Q: What does transition-state theory on optB88-vdW//r²SCAN+rVV10 give for CF3COOH adsorbed on a-HfO2 with a surface OH coverage of 6.7 per nm² (1.19 nm² supercell) (remark: not checked against measurements; one patch of a glass that a learned potential made)?
A: The Arrhenius activation energy of molecular desorption at 250 °C is 1.12 eV, the log10 of the rate constant for non-dissociative desorption in s⁻¹ at 150 °C is 4.8, the log10 of the rate constant for non-dissociative desorption in s⁻¹ at 250 °C is 7.4, the log10 of the rate constant for non-dissociative desorption in s⁻¹ at 350 °C is 9.1 and the log10 of the rate constant for non-dissociative desorption in s⁻¹ at 450 °C is 10.3.

Q: What does transition-state theory on rev-vdW-DF2//r²SCAN+rVV10 give for MoO2Cl2 adsorbed on a full inhibitor layer of butanethiol (bound by BuSH → C4H9S* + ½ H2; 5.7 per nm²), less one molecule per cell, on clean Ru(0001) (1.57 nm² supercell) (remark: not checked against measurements; it binds more strongly between the inhibitors; the adsorbed precursor is ionized, so this holds only at about one per cell; with estimated vibrations)?
A: The Arrhenius activation energy of molecular desorption at 400 °C is 0.67 eV, the log10 of the rate constant for non-dissociative desorption in s⁻¹ at 250 °C is 9.9, the log10 of the rate constant for non-dissociative desorption in s⁻¹ at 400 °C is 11.4 and the log10 of the rate constant for non-dissociative desorption in s⁻¹ at 550 °C is 12.3.

Task: estimate the transition-state theory on HSE06-D3(BJ)//r²SCAN+rVV10 result for bis(acetylacetonato)dioxomolybdenum adsorbed on β-Si3N4(0001) with 6.0 OH and 6.0 NH per nm² (1.50 nm² cell) (remark: not checked against measurements; the slab has a lower form).
Answer: Arrhenius activation energy of molecular desorption at 250 °C 1.38 eV, log10 of the rate constant for non-dissociative desorption in s⁻¹ at 150 °C 3.1, log10 of the rate constant for non-dissociative desorption in s⁻¹ at 250 °C 6.2, log10 of the rate constant for non-dissociative desorption in s⁻¹ at 350 °C 8.4 and log10 of the rate constant for non-dissociative desorption in s⁻¹ at 450 °C 9.9

Q: What does transition-state theory on HSE06-D3(BJ)//r²SCAN+rVV10 give for RuO4 adsorbed on a full inhibitor layer of butyltrihydroxysilane (bound by Si(nBu)(OH)3 + H* → SiC4H11O2* + H2O; 2.8 per nm²) on amorphous SiO2 with 4.1 OH per nm² (1.45 nm² cell) (remark: not checked against measurements; one patch of a glass that a learned potential made; the slab has a lower form; with estimated vibrations)?
A: The Arrhenius activation energy of molecular desorption at 250 °C is 0.37 eV, the log10 of the rate constant for non-dissociative desorption in s⁻¹ at 150 °C is 11.0, the log10 of the rate constant for non-dissociative desorption in s⁻¹ at 250 °C is 11.9 and the log10 of the rate constant for non-dissociative desorption in s⁻¹ at 350 °C is 12.4.

Task: estimate the transition-state theory on r²SCAN+rVV10 result for Mo(C6H6)2 adsorbed on a full inhibitor layer of aniline (bound by aniline → C6H6N* + ½ H2; 4.5 per nm²) on clean TiN (100) facet (1.78 nm² supercell) (remark: not checked against measurements; a structure isn't fully relaxed; with estimated vibrations).
Answer: Arrhenius activation energy of molecular desorption at 250 °C 0.49 eV, log10 of the frequency factor for molecular desorption in s⁻¹ at 250 °C 16.4, log10 of the rate constant for non-dissociative desorption in s⁻¹ at 150 °C 10.5, log10 of the rate constant for non-dissociative desorption in s⁻¹ at 250 °C 11.7 and log10 of the rate constant for non-dissociative desorption in s⁻¹ at 350 °C 12.4

Task: estimate the transition-state theory on HSE06-D3(BJ)//r²SCAN+rVV10 result for MoCl5 adsorbed on a full inhibitor layer of bis(dimethylamino)dimethylsilane (bound by SiMe2(NMe2)2 + H* → SiC4H12N* + C2H7N; 1.8 per nm²) on a-Al2O3 with a surface OH coverage of 7.2 per nm² (1.11 nm² supercell) (remark: not checked against measurements; it binds more strongly between the inhibitors; one patch of a glass that a learned potential made; the slab has a lower form; with estimated vibrations).
Answer: Arrhenius activation energy of molecular desorption at 400 °C 0.51 eV, log10 of the rate constant for non-dissociative desorption in s⁻¹ at 250 °C 11.6 and log10 of the rate constant for non-dissociative desorption in s⁻¹ at 400 °C 12.7

Task: estimate the transition-state theory on HSE06-D3(BJ)//r²SCAN+rVV10 result for bis(ethylcyclopentadienyl)ruthenium adsorbed on a full inhibitor layer of trimethoxy(propyl)silane (bound by Si(nPr)(OMe)3 + H* → SiC5H13O2* + CH4O; 2.3 per nm²), less one molecule per cell, on hydroxylated m-ZrO2(-111) with 4.5 × 10¹⁴ bridging OH/cm² (1.33 nm² supercell) (remark: not checked against measurements; with estimated vibrations).
Answer: Arrhenius activation energy of molecular desorption at 250 °C 1.26 eV, log10 of the rate constant for non-dissociative desorption in s⁻¹ at 150 °C 3.2, log10 of the rate constant for non-dissociative desorption in s⁻¹ at 250 °C 6.1 and log10 of the rate constant for non-dissociative desorption in s⁻¹ at 350 °C 8.0

Task: estimate the transition-state theory on r²SCAN+rVV10 result for H2 adsorbed on a full inhibitor layer of hexafluoroacetylacetone (enol) (bound by Hhfac → C5HO2F6* + ½ H2; 2.0 per nm²) on clean W(110) (1.48 nm² supercell) (remark: this method missed its lab check on layers' densities and losses; the adsorbed molecule has a nearly broken bond).
Answer: Arrhenius activation energy of molecular desorption at 250 °C 0.60 eV, log10 of the frequency factor for molecular desorption in s⁻¹ at 250 °C 15.1, log10 of the rate constant for non-dissociative desorption in s⁻¹ at 150 °C 8.0, log10 of the rate constant for non-dissociative desorption in s⁻¹ at 250 °C 9.4, log10 of the rate constant for non-dissociative desorption in s⁻¹ at 350 °C 10.3 and log10 of the rate constant for non-dissociative desorption in s⁻¹ at 450 °C 10.9

Q: What does transition-state theory on r²SCAN+rVV10 give for MoCl5 adsorbed on a full inhibitor layer of (dimethylamino)trimethylsilane (bound by SiMe3(NMe2) → SiC5H14N* + ½ H2; 2.0 per nm²), less one molecule per cell, on clean Mo(110) (1.54 nm² supercell) (remark: not checked against measurements; with estimated vibrations)?
A: The Arrhenius activation energy of molecular desorption at 400 °C is 7.21 eV, the log10 of the frequency factor for molecular desorption in s⁻¹ at 400 °C is 18.1, the log10 of the rate constant for non-dissociative desorption in s⁻¹ at 250 °C is -51.4, the log10 of the rate constant for non-dissociative desorption in s⁻¹ at 400 °C is -35.9 and the log10 of the rate constant for non-dissociative desorption in s⁻¹ at 550 °C is -26.1.

Q: What does transition-state theory on r²SCAN+rVV10 give for MoO2Cl2 adsorbed on a full inhibitor layer of 3-hexyne (bound by hexyne + H* → C6H11*; 2.7 per nm²), less one molecule per cell, on amorphous TiO2 with 4.1 OH per nm² (1.46 nm² cell) (remark: not checked against measurements; one patch of a glass that a learned potential made; with estimated vibrations)?
A: The Arrhenius activation energy of molecular desorption at 400 °C is 1.02 eV, the log10 of the frequency factor for molecular desorption in s⁻¹ at 400 °C is 17.6, the log10 of the rate constant for non-dissociative desorption in s⁻¹ at 250 °C is 7.7, the log10 of the rate constant for non-dissociative desorption in s⁻¹ at 400 °C is 9.9 and the log10 of the rate constant for non-dissociative desorption in s⁻¹ at 550 °C is 11.3.